AlB3P4 in C2/m by PBE+D3(BJ) -> D(E) averaged from about 0.4 eV below to about 0.4 eV above EF 0.142 states/eV per atom
stannous sulfide, two-dimensional crystal by HSE (remark: doubtful: the k-points may have missed a band edge, or a crossing of bands) -> calculated band-gap energy 1.9 eV
RuPd2Ni3Si3 in Amm2 by SevenNet-l3i5 (machine-learned potential) -> average volume per atom 13 Å³ per atom
TiAl in P-6m2, +3% biaxial strain in the (0001) plane, other dimensions held by GGA-PBE (remark: without LO-TO splitting) -> highest-frequency Γ mode without LO–TO splitting 318 cm^-1
Lu2Si2O7 in C2/m, on the lattice of In2Si2O7 by GGA-PBE -> average distance from each atom to its closest neighbor 1.729 Å, average distance from the Lu site to its 6 nearest neighbors 2.211 Å
dilithium oxide in Fm-3m, ε_biax = -0.8% in the (111) plane by MACE-MPA-0+D3(BJ) (machine-learned potential) -> energy difference ΔE with respect to the unstrained lattice 0.577 meV atom⁻¹, ⟨σ∥⟩ (tension positive) -1.494 GPa
InGaAl2O6 in Cm by PBE+D4 (remark: doubtful: it includes the strain energy of another functional's geometry) -> formation energy -2.4 eV/atom
SbFeO3 in R3m by LDA -> magnetization M 0.5 μ_B/atom
Li6F5Br in P2/m by HSE06@PBE -> calculated smallest direct gap 4.233 eV
ZnCd2Cl6, two-dimensional crystal, in the Mg2ZnCl6 lattice by GGA-PBE -> average distance from each atom to its closest neighbor 2.538 Å, geometric thickness (center to center of the outermost atoms) 3.134 Å, average distance from the Cd site to its 6 nearest neighbors 2.623 Å
barium metaantimonate in P-31m, ε_biax = +1.2% in the (0001) plane by PW91 -> minimum optical phonon frequency ω_min at the Γ point (imaginary modes negative) 88.46 cm^-1
rocksalt titanium(III) nitride in Fm-3m by GGA-PBEsol -> D(E) averaged from about 0.2 eV below to about 0.2 eV above EF 0.403 states/eV per atom, average vF 7.322 10⁵ m/s